Compound, Case, Method, Mean internuclear distance r of the bonds taking part in the stretch [Å], Longitudinal Cartesian force constant between the bonded atoms [eV/Å²]
(101) surface of α-cristobalite SiO2 with 4.9 Q³ silanols/nm², "band of the antisymmetric C-H stretch of CH3 bonded to N (the higher in wavenumber of 2 such; 5 modes per cell) at the reacting site before the step O-Mo(NMe2)3* → O-MoH(NMe2)2* + MeN=CH2 (earlier: Mo(NMe2)4 binds at O-H and loses NMe2 as HNMe2), supercell cross-section 1.6 nm²", r²SCAN+rVV10, 1.092, 30.0